Ta2Pd (P4/nmm)
functional: r²SCAN
N(E) within ~0.4 eV of EF: 0.751 states/eV per atom

Ge2S3Se (Cm), P replacing S (site 2 of 3), 8.33% P-doped
functional: LDA
calculated E_gap (HOMO-LUMO): 0.353 eV

Ge3Si (001) surface (P21/m), slab thickness 13.0 Å, H-passivated
functional: GW (G₀W₀@r²SCAN)
calculated smallest direct gap: 1.452 eV

ZrCr2Al4 (I4/mmm)
functional: HSE
calculated energy gap: 0.00 eV

ZrTi2Sn2S10 (C2/m)
functional: r²SCAN+D3(BJ)
harmonic mean of the directional hole effective masses: 0.919 m_e

BaLaS2F (P4/nmm)
functional: HSE
calculated energy gap: 1.33 eV

FrBrCl3 (P1), neutral Br on the Cl site (site 4 of 6), calculated in a cell of 30 atoms
functional: r²SCAN
average nearest-neighbor outward relaxation at the defect site: 0.003 angstrom
largest host-atom relaxation distance: 0.159 angstrom

SiP (P-3m1), neutral P vacancy, 36-atom supercell, P-rich conditions
functional: r²SCAN+D3(BJ)
ΔEf: 3.08 eV

HfTiN2 (P63/mmc), (11-20) surface, 4.6 Å film
functional: r²SCAN+SOC
E_vac − EF: 3.32 eV

CdZn3S2Se2 (Cm)
functional: Stillinger-Weber (force field)
remark: without LO-TO splitting
highest optical phonon frequency at Γ: 442 cm^-1

La2Ni4GeP3 (Cmm2), As replacing P (site 3 of 3), substitution level 1/9
functional: GGA-PBEsol
N(E) within ~0.4 eV of EF: 0.523 states/eV per atom

Ti2TaAg3Al6 (I4mm), neutral Ta on the Ag site (next to 6 Ag, 2 Al and 4 Ti), calculated in a cell of 48 atoms
functional: GGA-PBEsol
N(E) within ~0.4 eV of EF: 0.669 states/eV per atom

RbSnSe2S (P-1)
functional: RS-DDH
calculated width of the largest electronic gap close to EF: 2.502 eV
calculated E_gap (HOMO-LUMO): 2.502 eV

Al2Ga2PSb3 (Amm2)
functional: LDA
maximum zone-centre vibrational frequency of the computational cell: 385.6 cm^-1

Ti3Pd4 (I4/mmm), (101) surface, 9.6 Å film
functional: rev-vdW-DF2
remark: doubtful: it includes the strain energy of another functional's geometry
surface energy: 2.17 J/m²

Sr2Ni3AuSb4 (C222)
functional: MS-B86bl
N(E) within ~0.4 eV of EF: 0.491 states/eV per atom